- BaHfO6SrZr [F-43m, cubic]: an optimally tuned hybrid with spin-orbit coupling computed energy gap 5.66 eV
- CaO8ThV2 [I-4m2, tetragonal]: DFT-HSE06 computed energy gap 4.56 eV
- B4La5N9 [Pbcm, orthorhombic]: an optimally tuned hybrid with spin-orbit coupling computed energy gap 2.28 eV
- O7P2SnZn [P-1, triclinic]: DFT-HSE06 computed energy gap 4.97 eV
- S7Tm5 [C2/m, monoclinic]: DFT-r2SCAN (remark: 4f levels left out) computed energy gap 0.00 eV
- Ba4N4Ti [P-1, triclinic]: DFT-HSE06 computed energy gap 1.66 eV
- CuZn2InSe4 [I-4]: DFT-HSE06 computed energy gap 1.44 eV
- Cu16Mo7O32Os [P1, triclinic]: DFT-HSE06 computed energy gap 1.37 eV